According to DFT-r2SCAN, an O atom (bonded to 1 In and 2 Zn at 1.87 to 2.00 Å) in a-InGaZnO4 (low density, 5.24 g/cc) (defect-free, melt-quenched sample 3) (remark: such values missed their lab check; a learned potential made the glass) has a quadrupole coupling C_Q of ¹⁷O of 5.13 MHz and a field-gradient asymmetry η of 0.64. According to CCSD(T) with measured sublimation enthalpies, the reaction 1/2 [RhCl(CO)2]2(g) + 1/2 HCOOH(g) → Rh(s) + 1/2 CO2(g) + 2 CO(g) + HCl(g) has a reaction enthalpy at 298 K of 0.80 eV. According to LDA on r²SCAN geometries, slip by 1/6[11-2] on (111) in Pt [Fm-3m] (under 3% compressive strain along the plane's normal, counting the work against that constant stress) (remark: not checked against measurements) has a unstable stacking fault energy (relaxed only along the normal) of 460 mJ/m² and a fault energy after the whole slip (relaxed only along the normal) of 421 mJ/m². According to RPBE, Se at the fcc Cu Σ5 (210)[001] symmetric tilt GB (one segregated atom for every 0.86 nm² of boundary) (remark: only its sign in r2SCAN was checked against measurements) has a Rice-Wang change in the work of separation per solute atom (negative if embrittling) (solute at its most stable site on either fracture surface) of -1.60 eV. At the DFT-r2SCAN level, a single O atom in the iridium vacancy (V_Ir), shifted away from the vacancy centre, in cubic Ir [Fm-3m] (supercell, N_sites = 108) shows a Bader charge of O of -0.79 e, a shortest O-Ir distance of 2.00 Å, a displacement of O off the lattice site of 1.11 Å, a coordination number of O of 3, a relaxation volume of -0.1 Å³ and a lowest principal value of the elastic dipole tensor of -4.1 eV. According to HSE06 on r²SCAN+rVV10 geometries, wurtzite GaN doped with 4.17% B on the cation sites ((0001) epitaxial film, -2% biaxial strain, alloy modeled by one Ga46B2N48 SQS) (remark: this method missed its lab check) has a theoretical band gap (counting any defect levels) of 3.5 eV. At the DFT-r2SCAN level, an O atom (bonded to 3 In and 1 Zn; 2.78 Å from the defect) at interstitial H (charge -1; as a hydroxyl; nearest metals Ga at 2.5 Å, Zn at 2.7 Å, In at 2.7 Å, Zn at 3.1 Å and In at 3.2 Å) in amorphous phase of In-Ga-Zn-O with 4:1:1 cation stoichiometry (remark: such values missed their lab check; a learned potential made the glass; it may ionize in a larger cell; metals trap two of the electrons, and in HSE06 such forms are almost never as stable as charge +1) shows a quadrupole coupling C_Q of ¹⁷O of 3.88 MHz and a field-gradient asymmetry η of 0.43. At the PBEsol on r²SCAN+rVV10 geometries level, rutile TiO2 ((100) film at -0.5% biaxial strain, space group Pnnm, the ideal rutile cell's axes) (remark: this method missed its lab check) shows an optical permittivity along a of 7.40, an optical permittivity along b of 7.32 and an optical permittivity along c of 8.84. According to ωB97M-V//ωB97X-D3(BJ), the removal of one bromine atom from an isolated PbBr2 molecule to leave PbBr (remark: not checked against measurements) has a bond dissociation energy at 0 K of 2.78 eV. At the PBE0-D3(BJ)//ωB97X-D3(BJ) level, the gas-phase dissociative electron attachment e⁻ + AlH2(NHMe) → AlH(NHMe) + H⁻ (remark: not checked against measurements) shows a thermochemical threshold energy at 0 K of 2.85 eV. According to PBEsol (partly with r²SCAN force constants) + T-matrix and Boltzmann transport, a P_Hf center in baddeleyite-type HfO2 (1E20 defects/cm3 of charge -1, P relaxes away from the ideal site, no phonon scattering by carriers, direction-averaged) (remark: the same calculation in r2SCAN missed its lab check on dopants that give free carriers; the defect's scattering is probably a little low; the host's anharmonic force constants fit less well than usual) has a lattice thermal conductivity at 200 K of 16.7 W/(m K), a lattice thermal conductivity at 400 K of 8.44 W/(m K) and a lattice thermal conductivity at 600 K of 5.86 W/(m K). According to transition-state theory on r²SCAN+rVV10, the reaction Hf-O + H2 → Hf-H + H-O of one molecule with one Hf-O bond in amorphous phase of HfSiO4 (attack at the Hf of one HfO6 unit, on a typical 2.07 Å bond whose leaving O is linked to 1 Si and 2 Hf at 100° and 141° to it) (remark: not checked against measurements; a learned potential made the glass; may be several orders of magnitude too high; the search is unsure in glasses with a metal; rough, as the saddle's unstable mode wasn't resolved; the attacked bond doesn't fully break; no tunnelling or back reaction) has a log10 of the rate constant in s⁻¹ (once the molecule is beside the bond, 25 °C) of -18.3 and a log10 of the rate per bond in s⁻¹ (in equilibrium with the gas at 1 bar, 25 °C) of -27.8.